Sn(NMe2)4 adsorbed on W(110), with half a layer of O in threefold hollows (2×1) (coverage 0.88 per nm², intact) was studied in r²SCAN+rVV10 (remark: at best metastable, as a reacted form is lower in r2SCAN+rVV10), where its shortest N_ads–W_surf bond distance equals 2.32 Å, its shortest Sn_ads–O_surf bond distance equals 2.30 Å, its largest-magnitude change in Sn-N bond length on adsorption (signed) equals 0.165 Å and its largest-magnitude change in C-N bond length on adsorption (signed) equals 0.037 Å.